At the r2SCAN level, W at the Σ7 (0001) twist grain boundary in hcp Ru (one solute atom per 1.33 nm²) (remark: this method missed its lab check) shows a segregation energy from a substitutional site in bulk Ru (negative if bound) (most stable site) of -0.16 eV.